Simulation summary

According to DFT (PBEsol), indium orthotantalate in F-43m, No. 216 has a lowest optical phonon at the zone centre (negative if imaginary) of 19.94 cm⁻¹, a mean electronic relative permittivity of 2.306, a long-wavelength refractive index (mean over directions) of 1.518 and a birefringence (extraordinary less ordinary index) of 0.000.
At the SevenNet-l3i5+D3(BJ) (machine-learned potential) level, CaClI in C2/m, No. 12 (+3% uniaxial deformation along [001], cell otherwise fixed) shows a lowest optical phonon at the zone centre (negative if imaginary) of 37.62 cm⁻¹.
According to MACE-MPA-0 (machine-learned potential), GaSc5N6 in P2/m, No. 10 has a lowest optical phonon at the zone centre (negative if imaginary) of 77.42 cm⁻¹.
According to r2SCAN meta-GGA, GaKGe in P63/mmc, No. 194 (with the lattice vectors of KGaSi) has a lowest optical phonon at the zone centre (negative if imaginary) of 41.27 cm⁻¹.
At the PET-MAD-S 1.6+D3(BJ) (machine-learned potential) level, RbAu3S2 in P-3m1 shows a lowest optical phonon at the zone centre (negative if imaginary) of 48.47 cm⁻¹.
At the HSE06 hybrid DFT level, CsCl-type InPd (+0.8% axial strain in the [110] direction) shows a lowest optical phonon at the zone centre (negative if imaginary) of 134.3 cm⁻¹.
According to r2SCAN meta-GGA, Ga2TaTi3N2 in P3m1, No. 156 has a lowest optical phonon at the zone centre (negative if imaginary) of 83.20 cm⁻¹.
According to PET-OMat-S (machine-learned potential), Bi2HgInAs2 in Pm, No. 6 has a lowest optical phonon at the zone centre (negative if imaginary) of 22.03 cm⁻¹.
According to DFT (PBEsol), VMoWC3 in P-6, No. 174 has a lowest optical phonon at the zone centre (negative if imaginary) of 208.4 cm⁻¹.
According to GFN1-xTB (tight binding), Pt4HfSe9Te in P3m1, No. 156 (remark: doubtful: it relaxed to a cell whose proportions differ from the given one's by over 8%) has a lowest optical phonon at the zone centre (negative if imaginary) of -120.2 cm⁻¹.
According to DFT (PBEsol), Al2CaB2O7 in R32, No. 155 has a lowest optical phonon at the zone centre (negative if imaginary) of 39.18 cm⁻¹, a mean electronic relative permittivity of 2.531, a long-wavelength refractive index (mean over directions) of 1.591 and a birefringence (extraordinary less ordinary index) of -0.077.
At the r2SCAN meta-GGA level, Ni2CaBaSi2 in P4mm, No. 99 shows a lowest optical phonon at the zone centre (negative if imaginary) of 82.07 cm⁻¹.